[PET-OMat-S (machine-learned potential)] tetragonal CsCd4P3 (cesium cadmium phosphide) (space group P4/mmm, #123): bulk elastic modulus = 27 GPa